Compound  Symmetry  System  Functional  Remark  Result
SnHgSeTe  -  sheet, +1.5% biaxial strain in its plane  DFT (PBEsol)  doubtful  ionization potential 4.89 eV
orthorhombic CdMgS$_4$Zn$_2$  Amm2, orthorhombic  -  DFT (r2SCAN)  -  longest distance from Cd to its first shell of neighbours 2.516 Å
tetragonal Al$_3$As$_2$P  I$\bar{4}$m2, tetragonal  -  PET-OMAD-S (machine-learned potential)  -  elastic constant C44 49.10 GPa; Poisson's ratio (Hill average) 0.279; Vickers hardness (empirical estimate) 5.656 GPa; longitudinal speed of sound in a polycrystal 6.093 km/s; transverse speed of sound in a polycrystal 3.376 km/s; elastic Debye temperature 399.3 K
orthorhombic AlGa$_2$InSb$_4$  Pmm2, orthorhombic  -  DFT (PBEsol)  -  calculated smallest direct gap 0.147 eV